{"compound": "silanol-terminated SiO2 (α-cristobalite, (101) face) with 4.9 single ≡Si–OH sites per nm²", "system": "C atom (in C12H34HfN4; bonded to 2 H, N and C; one of 4 alike) of reacted Hf(NEtMe)4 (turned into C12H34HfN4 (with H2 from the slab, on O)), areal coverage of 0.61 per square nanometer", "method": "r2SCAN ΔSCF on r2SCAN+rVV10 geometries", "remark": "not checked against measurements; other products may be lower", "C 1s binding energy shift relative to C bonded to 2 H, N and C in gas-phase Hf(NEtMe)4 [eV]": 1.05, "initial-state part of the C 1s shift (relative to C bonded to 2 H, N and C in gaseous Hf(NEtMe)4) [eV]": 1.55, "final-state (screening) part of the C 1s shift (relative to C bonded to 2 H, N and C in gaseous Hf(NEtMe)4) [eV]": -0.50}